Computed values

Within DFT-r2SCAN, LaNi2Si3 (space group No. 139) is found to have a Si 3p orbital occupancy per atom of 2.9 and a mean energy of the filled silicon 3p states measured from the Fermi level of -3.40 eV.

Within DFT-r2SCAN, CrRu2Zn (space group No. 123) is found to have a Cr 3d orbital occupancy per atom of 5.0, a mean energy of the filled chromium 3d states measured from the Fermi level of -2.50 eV, a Ru 4d orbital occupancy per atom of 7.5, a mean energy of the filled ruthenium 4d states measured from the Fermi level of -2.52 eV, a Zn 3d orbital occupancy per atom of 9.9 and a mean energy of the filled zinc 3d states measured from the Fermi level of -6.96 eV.

Within DFT-r2SCAN, GdSb3O9 (space group No. 11) is found to have a Gd 5d orbital occupancy per atom of 1.1, a centre of gravity of the occupied Gd 5d states with respect to the top of the valence band of -3.34 eV, a Gd 4f orbital occupancy per atom of 7.1, a centre of gravity of the occupied Gd 4f states with respect to the top of the valence band of -2.95 eV, a Sb 5s orbital occupancy per atom of 0.7 and a centre of gravity of the occupied Sb 5s states with respect to the top of the valence band of -8.43 eV.

MgH2F6 (space group C2/c) was studied in DFT-r2SCAN, where its H 1s orbital occupancy per atom equals 0.3, its centre of gravity of the occupied H 1s states with respect to the top of the valence band equals -5.44 eV, its F 2p orbital occupancy per atom equals 5.5 and its centre of gravity of the occupied F 2p states with respect to the top of the valence band equals -1.81 eV.

Within r²SCAN+rVV10, Te5Br2 (space group No. 15) is found to have a Te 5s orbital occupancy per atom of 1.9, a centre of gravity of the occupied Te 5s states with respect to the top of the valence band of -11.28 eV, a Te 5p orbital occupancy per atom of 3.9, a centre of gravity of the occupied Te 5p states with respect to the top of the valence band of -3.04 eV, a Br 4p orbital occupancy per atom of 5.4 and a centre of gravity of the occupied Br 4p states with respect to the top of the valence band of -2.58 eV.

Ac(HSO4)3 (space group No. 173) was studied in DFT-r2SCAN, where its S 3p orbital occupancy per atom equals 1.3, its centre of gravity of the occupied S 3p states with respect to the top of the valence band equals -6.21 eV, its O 2p orbital occupancy per atom equals 4.8 and its centre of gravity of the occupied O 2p states with respect to the top of the valence band equals -2.94 eV.

Within DFT-r2SCAN, YThPt6 (space group No. 123) is found to have a Pt 5d orbital occupancy per atom of 8.9 and a mean energy of the filled platinum 5d states measured from the Fermi level of -3.09 eV.

Within r²SCAN+U, AgCu3Mn4O12 (space group No. 204) is found to have an O 2p orbital occupancy per atom of 5.0 and a mean energy of the filled oxygen 2p states measured from the Fermi level of -3.43 eV.

Within DFT-r2SCAN, Y3InAl (space group No. 63) is found to have an Y 4d orbital occupancy per atom of 2.1, a mean energy of the filled yttrium 4d states measured from the Fermi level of -1.45 eV, an In 5s orbital occupancy per atom of 1.1, a mean energy of the filled indium 5s states measured from the Fermi level of -5.88 eV, an In 5p orbital occupancy per atom of 2.3 and a mean energy of the filled indium 5p states measured from the Fermi level of -2.14 eV.

Sc4SnGe2 (space group I-42d) was studied in DFT-r2SCAN, where its Sc 3d orbital occupancy per atom equals 1.8, its mean energy of the filled scandium 3d states measured from the Fermi level equals -1.94 eV, its Sn 5s orbital occupancy per atom equals 1.4, its mean energy of the filled tin 5s states measured from the Fermi level equals -7.73 eV, its Sn 5p orbital occupancy per atom equals 3.3 and its mean energy of the filled tin 5p states measured from the Fermi level equals -2.31 eV.

UO2Br2·3H2O (space group No. 14) was studied in r²SCAN+rVV10, where its H 1s orbital occupancy per atom equals 0.4, its centre of gravity of the occupied H 1s states with respect to the top of the valence band equals -7.18 eV, its Br 4p orbital occupancy per atom equals 5.4 and its centre of gravity of the occupied Br 4p states with respect to the top of the valence band equals -0.68 eV.

Within DFT-r2SCAN, Ca4SnAs (space group P4/mmm) is found to have a Sn 5s orbital occupancy per atom of 1.7, a mean energy of the filled tin 5s states measured from the Fermi level of -7.46 eV, a Sn 5p orbital occupancy per atom of 4.6, a mean energy of the filled tin 5p states measured from the Fermi level of -1.84 eV, an As 4s orbital occupancy per atom of 1.8 and a mean energy of the filled arsenic 4s states measured from the Fermi level of -11.17 eV.

Within DFT-r2SCAN, Zn6Ga8Sn (space group No. 148) is found to have a Zn 3d orbital occupancy per atom of 10, a mean energy of the filled zinc 3d states measured from the Fermi level of -7.81 eV, a Ga 4s orbital occupancy per atom of 1.3, a mean energy of the filled gallium 4s states measured from the Fermi level of -6.09 eV, a Ga 4p orbital occupancy per atom of 2.4 and a mean energy of the filled gallium 4p states measured from the Fermi level of -4.13 eV.

YWGe3 (space group No. 194) was studied in DFT-r2SCAN, where its Ge 4p orbital occupancy per atom equals 2.8 and its mean energy of the filled germanium 4p states measured from the Fermi level equals -4.17 eV.

Rb3YTh2Te6 (space group C2/m) was studied in r²SCAN+rVV10, where its Te 5s orbital occupancy per atom equals 1.7, its mean energy of the filled tellurium 5s states measured from the Fermi level equals -11.87 eV, its Te 5p orbital occupancy per atom equals 4.7 and its mean energy of the filled tellurium 5p states measured from the Fermi level equals -3.55 eV.

PdPt14Ga (space group Amm2) was studied in DFT-r2SCAN, where its Pd 4d orbital occupancy per atom equals 9.3, its mean energy of the filled palladium 4d states measured from the Fermi level equals -2.94 eV, its Pt 5d orbital occupancy per atom equals 8.9, its mean energy of the filled platinum 5d states measured from the Fermi level equals -3.37 eV, its Ga 4s orbital occupancy per atom equals 1.2 and its mean energy of the filled gallium 4s states measured from the Fermi level equals -7.57 eV.

Sc2IrGa3 (space group No. 69) was studied in DFT-r2SCAN, where its Ga 4p orbital occupancy per atom equals 2.4 and its mean energy of the filled gallium 4p states measured from the Fermi level equals -3.42 eV.

Ba3Ag2Ga4 (space group C2/m) was studied in DFT-r2SCAN, where its Ga 4p orbital occupancy per atom equals 2.7 and its mean energy of the filled gallium 4p states measured from the Fermi level equals -1.84 eV.

Within r²SCAN+rVV10, C11H12O2S2 (space group No. 4) is found to have a C 2p orbital occupancy per atom of 2.9, a centre of gravity of the occupied C 2p states with respect to the top of the valence band of -4.79 eV, a H 1s orbital occupancy per atom of 0.7, a centre of gravity of the occupied H 1s states with respect to the top of the valence band of -5.56 eV, an O 2p orbital occupancy per atom of 4.8 and a centre of gravity of the occupied O 2p states with respect to the top of the valence band of -2.88 eV.

Within r²SCAN+U, Cu2MnO4 (space group No. 43) is found to have a Cu 3d orbital occupancy per atom of 9.1, a centre of gravity of the occupied Cu 3d states with respect to the top of the valence band of -4.25 eV, a Mn 3d orbital occupancy per atom of 4.9, a centre of gravity of the occupied Mn 3d states with respect to the top of the valence band of -3.75 eV, an O 2p orbital occupancy per atom of 5.0 and a centre of gravity of the occupied O 2p states with respect to the top of the valence band of -3.41 eV.

Within DFT-r2SCAN, CsNpO4 (space group P21/c) is found to have an O 2p orbital occupancy per atom of 4.4 and a centre of gravity of the occupied O 2p states with respect to the top of the valence band of -2.23 eV.

RbCe2S6 (space group No. 71) was studied in r²SCAN+rVV10, where its Rb 4p orbital occupancy per atom equals 6.0, its mean energy of the filled rubidium 4p states measured from the Fermi level equals -11.35 eV, its Ce 5d orbital occupancy per atom equals 2.0, its Ce 4f orbital occupancy per atom equals 1.1, its mean energy of the filled cerium 4f states measured from the Fermi level equals -1.02 eV and its S 3p orbital occupancy per atom equals 4.4.

Sr2Rh3Bi4 (space group No. 69) was studied in r²SCAN+rVV10, where its Rh 4d orbital occupancy per atom equals 8.5, its mean energy of the filled rhodium 4d states measured from the Fermi level equals -2.38 eV, its Bi 6s orbital occupancy per atom equals 1.8, its mean energy of the filled bismuth 6s states measured from the Fermi level equals -11.29 eV, its Bi 6p orbital occupancy per atom equals 3.5 and its mean energy of the filled bismuth 6p states measured from the Fermi level equals -3.12 eV.

Cs2Rb3Br3F2 (space group No. 139) was studied in r²SCAN+rVV10, where its F 2p orbital occupancy per atom equals 5.9 and its centre of gravity of the occupied F 2p states with respect to the top of the valence band equals -1.22 eV.

Within DFT-r2SCAN, Hf2FeB2 (space group No. 127) is found to have a Hf 5d orbital occupancy per atom of 3.0, a mean energy of the filled hafnium 5d states measured from the Fermi level of -2.86 eV, a Fe 3d orbital occupancy per atom of 6.8, a mean energy of the filled iron 3d states measured from the Fermi level of -1.74 eV, a B 2p orbital occupancy per atom of 2.6 and a mean energy of the filled boron 2p states measured from the Fermi level of -3.16 eV.

Within DFT-r2SCAN, Hf2Co2Pd (space group P4/mbm) is found to have a Hf 5d orbital occupancy per atom of 3.1, a mean energy of the filled hafnium 5d states measured from the Fermi level of -2.54 eV, a Co 3d orbital occupancy per atom of 7.9, a mean energy of the filled cobalt 3d states measured from the Fermi level of -2.13 eV, a Pd 4d orbital occupancy per atom of 9.2 and a mean energy of the filled palladium 4d states measured from the Fermi level of -3.29 eV.

Within r²SCAN+U, Ac3Cu2MnO9 (space group P-3m1) is found to have a Cu 3d orbital occupancy per atom of 9.0, a centre of gravity of the occupied Cu 3d states with respect to the top of the valence band of -4.39 eV, a Mn 3d orbital occupancy per atom of 4.8, a centre of gravity of the occupied Mn 3d states with respect to the top of the valence band of -4.21 eV, an Ac 6d orbital occupancy per atom of 1.0 and a centre of gravity of the occupied Ac 6d states with respect to the top of the valence band of -3.19 eV.

W2Be17 (space group No. 166) was studied in DFT-r2SCAN, where its W 5d orbital occupancy per atom equals 4.9 and its mean energy of the filled tungsten 5d states measured from the Fermi level equals -2.78 eV.

Within r²SCAN+rVV10, CaYRh (space group No. 107) is found to have an Y 4d orbital occupancy per atom of 2.1, a mean energy of the filled yttrium 4d states measured from the Fermi level of -1.84 eV, a Rh 4d orbital occupancy per atom of 8.6 and a mean energy of the filled rhodium 4d states measured from the Fermi level of -2.36 eV.

BaSrBe2Cl8 (space group No. 148) was studied in r²SCAN+rVV10, where its Ba 5p orbital occupancy per atom equals 6.0, its centre of gravity of the occupied Ba 5p states with respect to the top of the valence band equals -11.02 eV, its Cl 3p orbital occupancy per atom equals 5.6 and its centre of gravity of the occupied Cl 3p states with respect to the top of the valence band equals -1.44 eV.

Within DFT-r2SCAN, CsCmMo2O8 (space group No. 49) is found to have a Mo 4d orbital occupancy per atom of 3.4, a centre of gravity of the occupied Mo 4d states with respect to the top of the valence band of -4.23 eV, an O 2p orbital occupancy per atom of 4.7 and a centre of gravity of the occupied O 2p states with respect to the top of the valence band of -2.55 eV.

Within r²SCAN+rVV10, C10H8CoN6O4S2 (space group No. 2) is found to have a N 2p orbital occupancy per atom of 2.8, a centre of gravity of the occupied N 2p states with respect to the top of the valence band of -6.44 eV, a H 1s orbital occupancy per atom of 0.6, a centre of gravity of the occupied H 1s states with respect to the top of the valence band of -7.78 eV, a S 3p orbital occupancy per atom of 4.3 and a centre of gravity of the occupied S 3p states with respect to the top of the valence band of -2.43 eV.